Computed values

| Crystal | Space group | Functional | Remark | Net magnetic moment [μB/atom] |
|---|---|---|---|---|
| gadolinium bromide tungstate (GdWO4Br) | P-1 | r2SCAN+U | the magnetic order is undecided | 0.00 |
| Ca3Lu4O9 | R3 | r2SCAN+rVV10 | - | 0.00 |
| TiFeNi14 | P4/mmm | r²SCAN | - | 0.71 |
| HfFeSi2 | Immm | r²SCAN | the magnetic order is undecided | 0.00 |